Simulation summary

PET-OMat-S+D3(BJ) (machine-learned potential) predicts that the (11-20) surface of Al3As2Sb (P3m1) (8.3 Å film) has a surface energy σ of 0.81 J/m2. PBE gives ordered Cd0.5Hg0.5S0.125Se0.125Te0.75 (Pmm2) an average volume per atom of 34.5 Å³/atom. PBE+D3(BJ) predicts that an ultrathin sheet of Pt2S2Se4Ti (Cm) (2-layer) has a calculated minimum direct energy gap of 0.491 eV. PET-MAD-S 1.6 (machine-learned potential) predicts that CGeSn14 (F-43m) has an E_f of 0.22 eV/atom.